Calculated properties

| Compound | Space group | System | Theory | Formation energy from the elements [eV atom⁻¹] |
|---|---|---|---|---|
| Ca5Mg | P-6m2, no. 187 | - | PET-OMAD-S (machine-learned potential) | 0.03 |
| Sr4CuNi3Ge2Si2 | Fmm2, no. 42 | - | DFT-r2SCAN | -0.47 |
| Sc2BiSbTe6 | Pm, no. 6 | 2D slab, 1L nanosheet | rev-vdW-DF2 | -0.62 |
| ScZr4Ru5 | P4/mmm | - | DFT-r2SCAN | -0.74 |